{"compound": "LuAsO4", "space_group": "I41/a", "method": "DFT-r2SCAN", "B0 [GPa]": 170}